Calculated properties

tetragonal ordered In0.875Al0.125P in P-42m by r2SCAN (remark: doubtful) -> E_form -0.41 eV/atom
WSe3 in P4/mbm by PBEsol -> E_form 0.12 eV/atom
cubic PbTiO3 in Pm-3m, started as Pm-3m by PBE (remark: doubtful: it includes the strain energy of another functional's geometry) -> E_form -2.26 eV/atom; vs experiment: PbTiO3 (distorted CaTiO3 type, P4mm): formation enthalpy = -286.5 kcal/mol (298 K)
orthorhombic Ba2CrSi2O8 in Pba2 by PBE+U -> E_form -3.08 eV/atom
Ru2Pd2GeSi3 in Pm by LDA (remark: doubtful: it includes the strain energy of another functional's geometry) -> E_form -0.58 eV/atom
rhombohedral ordered Sn0.25Si0.25Ge0.5 in R3m by MS2 -> E_form 0.10 eV/atom
trigonal Hg6S5Se in P3m1 by LDA -> E_form -0.26 eV/atom
monoclinic WSn3STe7 in Pm by r2SCAN+rVV10 -> E_form -0.12 eV/atom
tetragonal ordered Na0.5Li0.5LaSe2 in P4/mmm by LDA (remark: doubtful: it includes the strain energy of another functional's geometry) -> E_form -1.63 eV/atom
trigonal Ga2InP2Sb in P3m1 by LDA -> E_form -0.20 eV/atom
tetragonal rubidium platinum chloride Rb2PtCl4 in P4/mmm by PBEsol -> E_form -1.40 eV/atom
trigonal lithium aluminum oxide LiAlO2 in P3m1 by PBE+D3(BJ) (remark: doubtful: it includes the strain energy of another functional's geometry) -> E_form -2.54 eV/atom; vs experiment: LiAlO2 (phase not stated): formation enthalpy = -1190 kJ/mol (298 K)